amorphous InGaZnO4 (a-InGaZnO4), In atom (with a share of the trapped electrons; neighbours O at 2.09, 2.12 and 2.19 Å; nearest metal Zn at 2.65 Å; 1.49 Å from the defect) at an O vacancy (charge 0; the missing O was bonded to 1 In and 3 Zn; nearest metals In at 1.5 Å, Zn at 2.0 Å, Zn at 2.1 Å, Zn at 2.2 Å and Ga at 3.9 Å) / LAK ΔSCF on r2SCAN geometries (remark: not checked against measurements; a learned potential made the glass) / ΔBE(In 3d) relative to the In mean in the defect-free film -0.29 eV